[DFT-PBEsol] rhombohedral C3Nb2Ta2 (R3m, rhombohedral): N(E) within ~0.4 eV of EF = 0.384 states/eV per atom
[DFT-PBEsol] monoclinic Al2AsGa2N3 (Pm, monoclinic), C_{N} defect (site 2 of 3), with 16.7% carbon: N(E) within ~0.4 eV of EF = 0.035 states/eV per atom
[DFT (r2SCAN)] cubic AgF3Rb (Pm-3m, cubic), V_{Ag}^0 defect, 35-site supercell: N(E) within ~0.4 eV of EF = 0.241 states/eV per atom
[r²SCAN+D3(BJ)] triclinic NbS3SeW (P1, triclinic), P_{Se} defect (next to 2 Nb and 1 W), 1 in every 4 substituted: N(E) within ~0.4 eV of EF = 0.429 states/eV per atom
[r²SCAN+SOC] monoclinic GeMoSi5W2 (Cm, monoclinic), Ge_{Si}^0 defect (next to 1 Mo, 5 Si and 4 W), 27-site supercell: N(E) within ~0.4 eV of EF = 0.115 states/eV per atom
[PW91] rock-salt YbSe (Fm-3m): N(E) within ~0.4 eV of EF = 0.826 states/eV per atom
[rVV10] LuAu2In (Fm-3m): N(E) within ~0.4 eV of EF = 0.376 states/eV per atom
[DFT (r2SCAN)] monoclinic Pt3Si4Ti (Pm, monoclinic), V_{Si}^0 defect (site 3 of 4), 32-site supercell: N(E) within ~0.4 eV of EF = 0.458 states/eV per atom